Computed values

Mg3Pd3GeSb2 in Imm2, wavelength: 633, thickness: 10
functional: PBEsol
color coordinate b*: 0.00
chroma in the L*a*b* color space: 48
flat-surface absorptance averaged over the solar spectrum: 33 %
light transmittance τv of a layer of thickness 10 nm under daylight illumination: 76 %
energy width of the hyperbolic regime: 0.00 eV
difference in %R between polarizations (λ = 633 nm): 3 points

calcium gallium silicide CaGaSi in P-6m2, wavelength: 480, thickness: 10
functional: r2SCAN
color coordinate b*: -16
chroma in the L*a*b* color space: 17
flat-surface absorptance averaged over the solar spectrum: 54 %
light transmittance τv of a layer of thickness 10 nm under daylight illumination: 43 %
energy width of the hyperbolic regime: 0.13 eV
difference in %R between polarizations (λ = 480 nm): 14 points